Simulation summary

ordered Hf0.75Ti0.25N (space group P4/mmm), neutral vacancy on the nitrogen sublattice (VN) (next to 2 Hf and 4 Ti), 32-atom supercell / HSE12s / density of states within about 0.4 eV of the Fermi level: 0.286 states/eV per atom
La2PtGe3 (space group Pmm2), substitutional strontium impurity at the lanthanum site (SrLa) (next to 8 Ge and 4 Pt), on 1 of 8 sublattice sites / r²SCAN+SOC / density of states within about 0.4 eV of the Fermi level: 0.396 states/eV per atom
SrSnS2 (space group P21/m) / DFT-r2SCAN (remark: without LO-TO splitting) / highest zone-center phonon: 251 cm-1
TiNbFe4 (space group F-43m), neutral niobium-on-titanium antisite defect (NbTi), 24-atom supercell / DFT-r2SCAN (remark: doubtful) / density of states within about 0.4 eV of the Fermi level: 0.887 states/eV per atom / spin polarisation near the Fermi level: 10.45 % / net spin moment of the cell: 31.22 μB / largest spin moment on one atom: 2.477 μB